r2SCAN meta-GGA gives Y2MgAu4Si3 (P-4m2) a mean interband ε″ (800–2500 nm) of 32.
r2SCAN meta-GGA predicts that Ba2GeSiZn2 (P-6m2, hexagonal) has a mean interband ε″ (800–2500 nm) of 12.
r2SCAN meta-GGA gives AlScSi (P-62m, hexagonal) a mean interband ε″ (800–2500 nm) of 41.
r²SCAN+rVV10 predicts that AlBaBi2 (P4/nmm, tetragonal) has a mean interband ε″ (800–2500 nm) of 12.
r2SCAN meta-GGA gives Ge3IrLa2 (Fmmm, orthorhombic) a mean interband ε″ (800–2500 nm) of 25.
r2SCAN meta-GGA predicts that AgAs2Y (P4/nmm, tetragonal) has a mean interband ε″ (800–2500 nm) of 14.
r2SCAN meta-GGA predicts that BaGe6Rh3 (Cmcm, orthorhombic) has a mean interband ε″ (800–2500 nm) of 24.
r2SCAN meta-GGA predicts that CoLa6Rh (R-3, rhombohedral) has a mean interband ε″ (800–2500 nm) of 42.
r2SCAN meta-GGA gives BaInMg2Si (I4mm, tetragonal) a mean interband ε″ (800–2500 nm) of 14.
r2SCAN meta-GGA gives LaMgMnSi2 (I-4m2, tetragonal) a mean interband ε″ (800–2500 nm) of 25.
r2SCAN meta-GGA predicts that MnNb4S8 (P63/mmc, hexagonal) has a mean interband ε″ (800–2500 nm) of 4.8.
r2SCAN meta-GGA gives PPd5Zn (P4/mmm, tetragonal) a mean interband ε″ (800–2500 nm) of 32.
r2SCAN meta-GGA gives B2LaRhRu (F222, orthorhombic) a mean interband ε″ (800–2500 nm) of 19.
r2SCAN meta-GGA gives AsTi2Zr (Cmcm, orthorhombic) a mean interband ε″ (800–2500 nm) of 33.
r2SCAN meta-GGA gives Al2Au5Cd (Immm, orthorhombic) a mean interband ε″ (800–2500 nm) of 38.
r2SCAN meta-GGA predicts that Au6MgZn2 (P-3m1, trigonal) has a mean interband ε″ (800–2500 nm) of 33.
r2SCAN meta-GGA predicts that Ir2SiY2 (C2/c, monoclinic) has a mean interband ε″ (800–2500 nm) of 34.
r2SCAN meta-GGA predicts that Cu4Ga4Zr3 (Immm, orthorhombic) has a mean interband ε″ (800–2500 nm) of 37.
r2SCAN meta-GGA predicts that CGe2La2Mo2 (C2/m, monoclinic) has a mean interband ε″ (800–2500 nm) of 25.
r²SCAN+rVV10 predicts that Ge2Sb2Y5 (Cmce, orthorhombic) has a mean interband ε″ (800–2500 nm) of 16.
r2SCAN meta-GGA predicts that CGaTi3 (C2/m, monoclinic) has a mean interband ε″ (800–2500 nm) of 26.
r2SCAN meta-GGA gives Cu2P2Ti (P-3m1, trigonal) a mean interband ε″ (800–2500 nm) of 28.
r2SCAN meta-GGA predicts that As2BaPd2Pt (I4/mmm, tetragonal) has a mean interband ε″ (800–2500 nm) of 12.
r2SCAN meta-GGA predicts that BaP2Pd8 (C2/m, monoclinic) has a mean interband ε″ (800–2500 nm) of 34.
r2SCAN meta-GGA predicts that Au2PtIn (I-4m2) has a mean interband ε″ (800–2500 nm) of 23.
r2SCAN meta-GGA predicts that SSe3Ti3 (P63/m, hexagonal) has a mean interband ε″ (800–2500 nm) of 24.
r2SCAN meta-GGA predicts that NiTi4Zn (P4/mmm, tetragonal) has a mean interband ε″ (800–2500 nm) of 39.
r2SCAN meta-GGA predicts that NiRhSn4 (P4/mmm, tetragonal) has a mean interband ε″ (800–2500 nm) of 26.
r2SCAN meta-GGA gives AlMg2Zr (P4/mmm, tetragonal) a mean interband ε″ (800–2500 nm) of 22.
r2SCAN meta-GGA predicts that B4CrTh (Pbam, orthorhombic) has a mean interband ε″ (800–2500 nm) of 24.
r2SCAN meta-GGA gives L10 IrTi a mean interband ε″ (800–2500 nm) of 9.7.
r2SCAN meta-GGA gives AgAl (P-6m2, hexagonal) a mean interband ε″ (800–2500 nm) of 40.